Calculated properties

Mo(C₆H₆)₂(ads) → Mo(C₆H₆)(ads) + C₆H₆(ads) on Si-terminated t-MoSi₂(112)
functional: optB88-vdW//rev-vdW-DF2
remark: the same calculation in rev-vdW-DF2 missed its lab check; the path may rise further; only an estimate, as no saddle converged
ETS − EIS, with the adsorbed reactant as initial state: 2.06 eV
apparent activation energy relative to the gas-phase reactant: 0.89 eV

CH₂CCHC(a) → CHCCHC(a) + H(a) on the Ru(10-15) facet
functional: rev-vdW-DF2
remark: this method missed its lab check
ETS − EIS, with the adsorbed reactant as initial state: 0.84 eV

the reaction cyclo[CCCH2CHCCCHCH2]* → CCHCH2CCCH2CHC* on Ir(211)
functional: optB88-vdW//rev-vdW-DF2
remark: the same calculation in rev-vdW-DF2 missed its lab check
ETS − EIS, with the adsorbed reactant as initial state: 0.97 eV

surface reaction SiOC(CH₃)(CHC(CH₃)(O))(ads) → acac(ads) + Si(ads) on Mo(111), acac: acetylacetonate
functional: rev-vdW-DF2
remark: this method missed its lab check; the barrier may be too low, as DFT didn't follow the whole path
ETS − EIS, with the adsorbed reactant as initial state: 0.47 eV

the reaction CHOH* → CH* + OH* on Mo/N-terminated β-Mo2N(001)
functional: optB88-vdW//rev-vdW-DF2
remark: the same calculation in rev-vdW-DF2 missed its lab check; the program warned about an electronic state; the saddle has no imaginary mode on a rigid slab
ETS − EIS, with the adsorbed reactant as initial state: 0.23 eV

surface reaction CH₃NH₂* → CH₃NH* + H* on the Si-terminated PtSi(011) surface (axes b < a < c)
functional: optB88-vdW//rev-vdW-DF2
remark: the same calculation in rev-vdW-DF2 missed its lab check
ETS − EIS, with the adsorbed reactant as initial state: 0.92 eV
apparent activation energy relative to the gas-phase reactant: -0.57 eV

reaction RhO(Cp)* → Rh(Cp)* + O* on Rh(111)
functional: rev-vdW-DF2
remark: this method missed its lab check
ETS − EIS, with the adsorbed reactant as initial state: 0.14 eV

Al(CH₃)I₂* fragmentation step giving AlI₂* + CH₃* on a θ-CuAl₂(001) slab terminated by Al
functional: RPBE//rev-vdW-DF2
ETS − EIS, with the adsorbed reactant as initial state: 0.89 eV
apparent activation energy relative to the gas-phase reactant: -0.23 eV